Simulation summary

We ran r2SCAN on YCu<sub>9</sub>Ga<sub>2</sub> intermetallic in I4<sub>1</sub>/amd and found that its energy of formation is -0.17 eV/atom.
We ran r²SCAN+U on Li<sub>2</sub>CrF<sub>6</sub> (lithium chromium fluoride) in P4<sub>2</sub>/mnm and found that its energy of formation is -2.95 eV/atom.
We ran r2SCAN on Zr<sub>4</sub>Ni<sub>3</sub>Rh intermetallic in Pmm2 and found that its energy of formation is -0.55 eV/atom.
We ran r²SCAN+rVV10 on LiTl<sub>4</sub>F<sub>5</sub> (lithium thallium fluoride) in P-1 and found that its energy of formation is -2.08 eV/atom.